cubic copper (Cu) (space group No. 225), (111) cleavage with V replacing Cu atoms at the fracture plane, 4.52 V atoms/nm² (1 per 4 primitive surface cells), charge-neutral supercell, cleaved between atomic layers 2.06 Å apart
functional: r2SCAN meta-GGA
remark: this method missed its lab check
change in the relaxed work of separation per V atom (its segregation energy from the crystal to the new surface, negative if it embrittles): 0.05 eV
relative change in the relaxed work of separation (from the pure crystal's): 1.2 %

cubic aluminum (Al) (space group No. 225), (111) cleavage with V replacing Al atoms at the fracture plane, 3.63 V atoms/nm² (1 per 4 primitive surface cells), charge-neutral supercell, cleaved between atomic layers 2.30 Å apart
functional: PBEsol on rescaled r2SCAN geometries
remark: the same calculation in r2SCAN missed its lab check; may be of another magnetic state
change in the relaxed work of separation per V atom (its segregation energy from the crystal to the new surface, negative if it embrittles): 0.51 eV
relative change in the relaxed work of separation (from the pure crystal's): 15.1 %